Computed values

We ran r²SCAN on Co$_{3}$NiSi$_{4}$ in R3 and found that its width of the hyperbolic range of photon energy is 0.01 eV, its chroma C* is 4, its lightness L* is 73, its redness a* is -3, its yellowness b* is 3 and its least plasma energy over polarisations is 2.51 eV. We ran r²SCAN on Pd5HgS in P4/mmm and found that its width of the hyperbolic range of photon energy is 0.00 eV, its chroma C* is 2, its lightness L* is 81, its redness a* is 0.00, its yellowness b* is 2 and its least plasma energy over polarisations is 2.98 eV.